{"formula": "AgAl3 (100)", "sg": "Pmmn", "case": "4.4 Å film", "xc": "r2SCAN", "remark": "doubtful", "E_vac − EF [eV]": 4.4}
{"formula": "Ag8Cu (0001)", "sg": "P-31m", "case": "13.9 Å film", "xc": "HSE06", "E_vac − EF [eV]": 4.3}
{"formula": "CrB-type BMn (100)", "case": "8.7 Å film", "xc": "HSE06", "E_vac − EF [eV]": 4.1}
{"formula": "ReSe4W", "sg": "Pmmn", "case": "sheet, 2 layers", "xc": "optB86b-vdW", "E_vac − EF [eV]": 4.3}
{"formula": "GeNbSc (001)", "sg": "P4/nmm", "case": "22.1 Å film", "xc": "PBEsol", "E_vac − EF [eV]": 2.7}
{"formula": "CaGa2Ni2 (100)", "sg": "P4/nmm", "case": "6.2 Å film", "xc": "HISS", "E_vac − EF [eV]": 3.8}
{"formula": "Nb2Ta2Ti (100)", "sg": "C2/m", "case": "13.4 Å film", "xc": "PBEsol", "E_vac − EF [eV]": 4.0}
{"formula": "VWAsP", "sg": "Pmn21", "case": "(010) surface, 17.1 Å film", "xc": "r2SCAN+D3(BJ)-ATM", "E_vac − EF [eV]": 4.8}
{"formula": "Hf3OZn (110)", "sg": "Cmcm", "case": "9.6 Å film", "xc": "vdW-DF-C09", "E_vac − EF [eV]": 3.1}
{"formula": "Ga8Sn (110)", "sg": "I4/mmm", "case": "12.3 Å film", "xc": "HLE17", "E_vac − EF [eV]": 4.8}
{"formula": "CaNi2Cu4", "sg": "I4/mmm", "case": "(101) surface, 7.6 Å film", "xc": "PBEsol", "E_vac − EF [eV]": 4.7}
{"formula": "Ga-III", "sg": "I4/mmm", "case": "(100) surface, 11.2 Å film", "xc": "OFR2", "E_vac − EF [eV]": 4.1, "experimental value": "Ga (Cmce): work function = 4.28 eV (clean surface in vacuum)"}